DFT results

Compound & Symmetry & Theory & Energy of mixing ΔE_mix (reference states: CaCO3 and CdCO3, both in space group R-3c) [meV atom⁻¹] \\
\hline
CaCdC2O6 & R-3, #148 & MACE-MPA-0 (machine-learned potential) & 5.114 \\